formula  space group  case  method  remark  result
La6PS5  C2/m  -  DFT (PBEsol)  -  average volume per atom 24.8 Å3/atom
InRuLa3(10-10) surface  P6_3/mmc  film thickness 19.5 Å  HSEsol  doubtful: it includes the strain energy of another functional's geometry  surface energy γ 0.67 J m-2
MgHfZrZn  P4mm  (110) surface, 10.9 Å film  HISS+SOC  -  calculated electronic band gap 0.00 eV
6H-BaFeO3  P63/mmc  B substituting for O (site 1 of 2), 1 in 18  HSE06 hybrid DFT  doubtful: the cell isn't fully relaxed  substitutional energy -2.31 eV
GaNi2Y2  Immm  -  r2SCAN meta-GGA  -  average volume per atom 18.4 Å3/atom
GaCu4Pd7(10-10) surface  P-3m1  film thickness 11.0 Å  GAM  -  density of states N(E) averaged over approximately EF ± 0.2 eV 0.405 states/eV per atom
CaSrPI  R3m  yttrium-on-calcium substitution, 1 out of 7  HSE06 hybrid DFT  -  calculated largest spacing between adjacent energy levels near the Fermi level 2.195 eV; calculated energy gap between occupied and unoccupied states 0.000 eV
MnCaSb2(101) surface  P4/nmm  film thickness 4.0 Å  TM  not the ground state  density of states N(E) averaged over approximately EF ± 0.2 eV 0.382 states/eV per atom; largest local spin magnetic moment μ_spin 3.417 μ_B
AlCuSTe  Cc  antimony-on-tellurium substitution, 1 out of 8  DFT (PBEsol)  doubtful: the moment doesn't fit the electron count, so bands are partly filled on this k-mesh  total spin moment per cell 0.832 μ_B; largest local spin magnetic moment μ_spin 0.131 μ_B
TbTaO4  C2/c  (010) surface, 10.9 Å film  HSE06 hybrid DFT  -  largest local spin magnetic moment μ_spin 5.909 μ_B
Fe2PtPdNi2  P4/mmm  (110) surface, 7.4 Å film  r²SCAN+rVV10  -  WF 4.81 eV
Nb4Ta3C3N4  P3m1  -  DFT-LDA  -  density of states N(E) averaged over approximately EF ± 0.4 eV 0.436 states/eV per atom